Computed values

- a-HfO2 with 6.7 F/nm², reaction F* + HfCp(NMe2)3 → NMe2* + Hf(C5H5)F(NMe2)2 (HfCp(NMe2)3 = (cyclopentadienyl)tris(dimethylamido)hafnium), at a gas pressure of 10 Pa, in a 1.19 nm² simulation cell: transition-state theory on r2SCAN+rVV10 (remark: this method missed its lab check on sticking probabilities; one patch of a glass that a learned potential made; the saddle may be that of another motion; the slab has a lower form) Arrhenius activation energy of the surface reaction starting from the adsorbed state at 250 °C 1.07 eV, log10 of the attempt frequency for reaction from the adsorbed state in s⁻¹ at 250 °C 15.0, base-10 logarithm of the unimolecular rate constant from the adsorbed state in s⁻¹ at 250 °C 4.7, decadic logarithm of the reverse reaction rate constant, k in s⁻¹, at 250 °C 8.5, base-10 logarithm of the reactive sticking coefficient, 250 °C 0.0